{"compound": "V3Mo2Pd", "space_group": "P4/mmm", "method": "PET-MAD-S 1.6 (machine-learned potential)", "lowest optical phonon at the zone centre (negative if imaginary) [cm⁻¹]": 102.5}
{"compound": "Ti2Ge", "space_group": "P4/nmm", "method": "DFT (PBEsol)", "resistivity at 300 K [μΩ cm]": 41.6}
{"compound": "C2BrNO", "space_group": "P-1", "system": "at 4.5 GPa", "method": "DFT-LDA", "volume [Å³ per atom]": 13.7}
{"compound": "NbMoPt₄", "space_group": "Pmmm", "method": "r2SCAN meta-GGA", "density of states within about 0.2 eV of the Fermi level [states/eV per atom]": 0.560}